DFT results

r²SCAN+D3(BJ) run on (110) chalcopyrite SnBeP2 surface, 7.6 Å slab finished: surface energy = 1.16 J m-2